[DD-RSH-CAM] MgZn7Se8 in F-43m, interstitial Pd, an ordered alloy: d_min(Pd–Zn), q = +2 = 2.73 Å, d_min(Pd–Zn), q = +1 = 2.66 Å, d_min(Pd–Zn), q = 0 = 2.49 Å
[LAK on r2SCAN geometries] amorphous indium-gallium oxide (1:2 In:Ga), O atom (bonded to 1 In and 2 Ga; 2.83 Å from the defect) at an O vacancy holding two H (charge 0; as two H on metals; the missing O was bonded to 2 Ga; nearest metals Ga at 1.7 Å, Ga at 1.9 Å, Ga at 2.6 Å, In at 3.4 Å and In at 3.5 Å) (remark: such values missed their lab check; a learned potential made the glass; includes a lasting rearrangement of the glass): electric quadrupole coupling constant C_Q of the O-17 nucleus = 4.64 MHz
[HISS] substitutional C on the Si site near the SiO2/4H-SiC(1-100) interface, a-SiO2 side, 5.8 Å from interface 1, site with 4 O nearest neighbors (remark: one site in one model; shallow levels aren't counted; includes a wider rearrangement of the stack; its depth differs with its charge): lowest-formation-energy charge state with the Fermi level at the valence band edge of 4H-SiC = 1 e, stable defect charge in the n-type limit (EF = E_CBM) of 4H-SiC = 0.00 e
[rev-vdW-DF2] α-cristobalite SiO2(101) surface with 4.9 single silanol groups per nm², band of the O-C stretch of CH2 bonded to C and O (mixed with the C-C stretch of CH3 bonded to C; one mode per cell) at the reacting site after the step O-H* + SiMe3(OEt) → O-SiMe2(OEt)* + CH4, cell area 1.6 nm² (remark: not checked against measurements; the product may have lower forms): absolute IR intensity A per cell (E-field perpendicular to the surface) = 57 km/mol
[GGA-PBEsol] amorphous InGaZnO4 with no adsorbates, band of the symmetric Zn-C stretch of CH3 bonded to two Zn (one mode per cell) at the reacting site after the step AlMe2* → AlMe* + Me* (earlier: AlMe3 monomer dissociates at its bond to Me), cell area 1.2 nm² (remark: not checked against measurements; one small patch, and a learned potential made the glass; the product may have lower forms; rough, from few k-points): sum of the two in-plane components of the infrared intensity per cell = 5.2 km/mol
[HSE] monoclinic ZrO2 in P21/c, Pd on Zr's site, net spin 1 μB at charge -3 and 0 μB at charge -4 (remark: it has rearranged away from the named sites): E(-4/-3) - E_VBM = 4.57 eV, E_CBM - E(-4/-3) = 0.72 eV
[rev-vdW-DF2] C2H5 on the hfac-covered Rh(111) surface (1.3 hfac nm⁻²), 1.57 nm² cell, hfac: hexafluoroacetylacetonate (remark: this method missed its lab check on clean surfaces; the clean surface's cell may differ in width): adsorption energy difference from the bare surface (positive if weaker) = -0.18 eV
[binary-encounter-Bethe (BEB) theory on G0W0 levels//ωB97X-D3(BJ)] gaseous GaClI, name: chloroiodogallium (remark: not checked against measurements): total ionisation cross section σ_ion for 10 eV electrons = 0.134 Å², total ionisation cross section σ_ion for 12 eV electrons = 1.01 Å², total ionisation cross section σ_ion for 15 eV electrons = 3.19 Å², total ionisation cross section σ_ion for 20 eV electrons = 6.25 Å², total ionisation cross section σ_ion for 30 eV electrons = 9.72 Å², total ionisation cross section σ_ion for 50 eV electrons = 11.9 Å²